Calculated properties

compound & system & method & remark & net Mo GPC at 200 °C [atoms/nm²] & net Si GPC at 200 °C [atoms/nm²] & net Mo GPC at 300 °C [atoms/nm²] & net Si GPC at 300 °C [atoms/nm²] & net Mo GPC at 400 °C [atoms/nm²] & net Si GPC at 400 °C [atoms/nm²] \\
\hline
MoF$_6$/SiH$_3$N(CH$_3$)$_2$ thermal ALD of MoSi$_2$ on Mo/Si-terminated tetragonal MoSi$_2$(110) & doses: 10 Pa for 2 s then 100 Pa for 10 s, with 5 s purges & a mean-field microkinetic model on rev-vdW-DF2 (worse than guessing on published processes) & this model missed its lab check; some by-products' volatility is assumed; saturation is unsure, as dense layers rebuild the surface; by-products leave only because the model's crowding weakens their binding; self-limited growth, with solid C favoured; the amount may depend on the film's assumed reach & 0.35 & 0.70 & 5.3 & 11 & 10 & 21 \\